Simulation summary

Formula & Space group & Case & Theory & Result \\
\hline
P2Se & P21/m & -0.75% biaxial strain in the (001) plane & LDA & lowest optical phonon at the zone centre (negative if imaginary) 78.09 cm⁻¹ \\
Si2N2O & Cmc21 & - & r2SCAN & lowest optical phonon at the zone centre (negative if imaginary) 184.9 cm⁻¹; mean lattice thermal conductivity at 300 K 93.28 W/(m K); mean lattice thermal conductivity at 300 K with a single isotope of each element 94.88 W/(m K) \\